[r²SCAN+rVV10] adsorbate-free Rh(111), surface Rh atom (bonded to 9 Rh, and to W of the adsorbate; 0.1 Å below the adsorbate-free surface's top heavy atom) beside intact adsorbed WCl5, θ = 1.01 nm⁻² (remark: includes a rearrangement of the slab; may be in another magnetic state; at best metastable, as a reacted form is lower): lower end of the Rh–Rh bond-length range = 2.60 Å, largest bonded Rh–Rh distance = 2.74 Å, Rh–W bond length to the adsorbate = 2.44 Å